crystal & symmetry & system & functional & remark & result \\
\hline
Zn3Se2Te & P63mc & (10-10) surface, 7.1 Å film & DFT (PBEsol) & - & electron affinity (EA) 3.79 eV \\
Ca3N2 & P-3m1 & (11-20) surface, 9.6 Å film & PET-MAD-S 1.6 (machine-learned potential) & - & E_surf 1.08 J/m2 \\
1T-SiTe2 & - & - & DFT (r2SCAN) & - & DOS near EF (about ±0.4 eV) 0.406 states/eV per atom \\
(100)-oriented D023 MgAg3 surface & I4/mmm, #139 & 8.1 Å film & DFT (PBEsol) & - & WF 4.06 eV \\
(110)-oriented Co3 Ti2 Y1 surface & P4/mmm, #123 & 10.5 Å film & DFT (r2SCAN) & - & WF 3.67 eV \\
Al1 As2 Ga3 N2 & Pm, #6 & neutral nitrogen monovacancy (next to 2 Al and 2 Ga), 32-atom cell & DFT (r2SCAN) & - & DOS near EF (about ±0.4 eV) 0.144 states/eV per atom \\
As3 B4 Ge4 P1 Si4 & P2, #3 & - & DFT (r2SCAN) & - & volume 16.8 Å^3/atom \\
Co4 Mo1 Ti5 & P4/mmm, #123 & - & hybrid DFT (HSE06) & - & DOS near EF (about ±0.4 eV) 0.677 states/eV per atom \\
KCNS & Pbcm & neutral S vacancy, 32-atom cell, from the pure elements & PET-OMat-S (machine-learned potential) & - & ΔEf 1.24 eV \\
(10-11)-oriented Ca4 Pt3 surface & R-3m, #166 & 4.1 Å film & MACE-MPA-0 (machine-learned potential) & - & E_surf 0.64 J/m2 \\
As1 P1 Ru1 & P2/m, #10 & neutral arsenic monovacancy, 24-atom cell & DFT (PBEsol) & - & theoretical energy separation between the highest filled and lowest empty states 0.000 eV \\
As4 Ga3 In1 & P3m1, #156 & neutral indium-on-arsenic antisite (site 2 of 4), 32-atom cell & DFT-LDA & - & theoretical energy separation between the highest filled and lowest empty states 0.000 eV \\
Al1 Co2 Si1 & Fm-3m, #225 & - & BEEF-vdW & - & total magnetic moment per atom 0.28 μ_B/atom \\
Cs4 S1 Se1 & R-3m, #166 & neutral sulfur monovacancy, 24-atom cell, from the pure elements & DFT-LDA & doubtful: it includes the strain energy of another functional's geometry & ΔEf 3.57 eV \\
Pt1 S2 Se2 Te1 & P1, #1 & - & HSEsol & doubtful: it includes the strain energy of another functional's geometry & alloy formation enthalpy from the C2/m parent compounds PtTeSe4 and PtTeS4 -1.730 meV per atom \\
CdGa2HfO6 & P-3m1 & (10-10) surface, 11.9 Å film & DFT (r2SCAN) & - & theoretical band-gap energy 1.75 eV \\